Simulation summary

Si3C (space group P3m1, no. 156), substitutional nitrogen on the carbon site, substitution level 1/9 by GGA-PBEsol -> length of lattice vector a 3.377 Å, length of lattice vector c 5.880 Å, average nearest-neighbor distance at the 4-coordinate dopant site 2.013 Å, per-atom volume change ΔV/V0 0.107 %
Ag2O (space group Cmme, no. 67), at a (110) biaxial strain of +1.6% by GGA-PBEsol -> length of lattice vector a 6.430 Å, b 6.758 Å, length of lattice vector c 4.779 Å